First-principles data

With PBEsol ΔSCF on r²SCAN+rVV10 geometries, we obtain for a surface Al atom (bonded to 6 Ni and 3 Al, and to Cl of the adsorbate; 0.1 Å above the adsorbate-free surface's top heavy atom; one of 4 alike) beside intact adsorbed HfCl4 on clean (110)-oriented NiAl surface (at a coverage of 1.08/nm²) (remark: its lab check passed, but had no case like this; its calibration, in a metal, may not carry over) a binding energy of the Al 2p3/2 photoemission line (zero at the Fermi level, calibrated using one measured line) of 72.80 eV.

With RPBE-D3//r²SCAN+rVV10, we obtain for Si(100)-(2×1) with one OH and one H on each dimer (OH all on the same side of the row) and adsorbed SiH$_{3}$(NiPr$_{2}$) (non-dissociative adsorption, θ = 0.85 nm⁻²) (remark: not checked against measurements) an adsorption energy E$_{ads}$ (negative = exothermic) of -0.63 eV.